HSE06 run on Sr3ZnIn (Cmcm), (001) slab, slab thickness = 5.6 Å finished: theoretical band gap = 0.00 eV
HSE06 run on Al6PAsSb4 (P1) finished: theoretical widest gap near the Fermi level = 1.483 eV, theoretical gap between filled and empty levels = 1.483 eV